KRbSe₅ (Cm, #8) by PBEsol => effective mass of electrons 0.32 mₑ
Pb5S3Se2 (C2/m) by PBEsol (remark: doubtful) => effective mass of electrons 0.13 mₑ
Au₃Ba₆Sb₂As (Immm, #71) by PBEsol (remark: doubtful) => effective mass of electrons 0.13 mₑ
MgLaCuP2 (P3m1) by HSE06 => effective mass of electrons 0.50 mₑ